DFT results

[GFN1-xTB (tight binding)] GeSi11 [R3, rhombohedral]: bulk modulus = 82 GPa
[CHGNet 0.3.0 (machine-learned potential)] CrSbS3, sheet, +2.4% biaxial strain in its plane: energy relative to the unstrained cell = 2.942 meV/atom, mean in-plane stress, positive in tension = 0.540 N/m